{"formula": "HfPRh", "sg": "No. 62", "case": "(001) plane strained biaxially by +3%", "xc": "r2SCAN+SOC", "strain-induced change in total energy [meV/atom]": 29.67, "mean biaxial stress (tension positive) [GPa]": 10.07}